Calculated properties

| Formula | Space group | Method | Volume [Å³/atom] |
|---|---|---|---|
| BePbSTe | R3m | rev-vdW-DF2 | 23 |